Simulation summary

When the complex formed by an As substitutional on N and a Be substitutional on Ga in GaN (charge 0, spin 1/2, about Cs symmetry, nucleus: Ga with 4 N at 1.94 to 1.95 Å, 4.77 Å from the atom with the most spin, mean of 2 alike) is calculated with DFT-HSE06 (remark: the isotropic part lacks core polarization), the isotropic hf interaction constant a of ⁶⁹Ga is 25.1 MHz and the dipolar hyperfine coupling T(⁶⁹Ga) (A∥ = A_iso + 2T) is 5.02 MHz.